[GGA-PBEsol] HfMoGe (Pnma, #62), +1% biaxial strain in the (010) plane (remark: without LO-TO splitting): highest Γ-point phonon frequency = 306 cm-1
[GFN1-xTB (tight binding)] ordered PbSe0.8Te0.2 (R-3m, #166), +2% biaxial strain in the (0001) plane, other dimensions held: lowest zone-center optical phonon frequency (negative if imaginary) = -82.83 cm-1
[vdW-DF3-opt2] Na2AuBr (Fm-3m, #225): formation energy per atom = -0.85 eV atom⁻¹
[HSE] Ti4O (Pm-3m, #221): formation energy per atom = -1.14 eV atom⁻¹
[r²SCAN] Mo4WRu3 (I4/mmm, #139), on the lattice of Ta4WRu3: calculated energy gap = 0.00 eV
[SevenNet-l3i5 (machine-learned potential)] MgH4O2I2 (C2/m, #12): shear modulus (VRH average) = 3.54 GPa, Hill Young's modulus EH = 9.94 GPa, Poisson's ratio (Voigt–Reuss–Hill average) = 0.405, longitudinal wave velocity of the polycrystalline aggregate = 2.743 km s⁻¹, vt (polycrystal) = 1.098 km s⁻¹, Debye temperature (elastic) = 137.0 K
[GGA-PBEsol] NaIn2GaI4 (P2/m, #10), +1.5% uniaxial strain along [001], other dimensions held (remark: doubtful): mean clamped-ion dielectric constant = 7.068, mean long-wavelength refractive index = 2.659
[PET-OMat-S (machine-learned potential)] Ba2Y2Zn3Ag5 (P1, #1): vt (polycrystal) = 1.544 km s⁻¹, Debye temperature (elastic) = 175.3 K
[TPSSh] Pb2CdSnSe4 (R-3m, #166): calculated lowest direct bandgap = 0.585 eV
[PET-MAD-S 1.6 (machine-learned potential)] CsSnH2Br (Cm, #8) (remark: without LO-TO splitting): highest Γ-point phonon frequency = 1617 cm-1
[r²SCAN] MnCo4Pd (P2/m): lowest zone-center optical phonon frequency (negative if imaginary) = 64.38 cm-1
[r²SCAN] Cs2SeF2Cl4 (I4/mmm, #139), +0.75% uniaxial strain along [110]: length of lattice vector a = 7.145 angstrom, c lattice constant = 10.28 angstrom, D_calc = 3.319 g/cc, average nearest-neighbor distance ⟨dNN⟩ = 2.521 angstrom, shortest Se–X distance (X in the first shell) = 1.915 angstrom, longest Se–neighbour distance in the first coordination sphere = 1.915 angstrom
[HSE] BaMgC4 (Cmmm, #65): calculated lowest direct bandgap = 3.458 eV
[r²SCAN] NiAgIn4 (P4/mmm, #123), at 1.5 GPa: volume strain εV = -1.931 %
[r²SCAN] CrIr3 (Pm-3m, #221): N(E) within ~0.2 eV of EF = 0.664 states/eV per atom, average Fermi velocity = 6.115 10⁵ m/s, spin polarization near EF = 41.09 %, largest single-site spin moment (m_max) = 2.389 Bohr magnetons
[PET-OMAD-S (machine-learned potential)] Cs2PdH6 (Fm-3m, #225): atomic volume = 19.3 Å³/atom